Simulation summary

Compound	Symmetry	System	Method	Remark	Highest-frequency Γ mode without LO–TO splitting [1/cm]
Mo3Ta	Immm	-	MACE-MPA-0 (machine-learned potential)	without LO-TO splitting	240
Pb6CdSTe6	R3m	+0.75% biaxial strain in the (0001) plane	MACE-MPA-0 (machine-learned potential)	without LO-TO splitting	203